Calculated properties

| compound | system | theory | remark | electrons donated by the defect to the electrode (Bader) | Bader partial charge of La [e] |
|---|---|---|---|---|---|
| La on Hf's site in a stack of monoclinic HfO2(010) between TiN(001) electrodes with 3.7 more O per nm² | 2.8 Å from the electrode's outer plane at interface 1, at a site bonded to 6 O, 9.4×10¹³ per cm² | DFT (PBEsol) | one site in one model | -0.22 | 2.06 |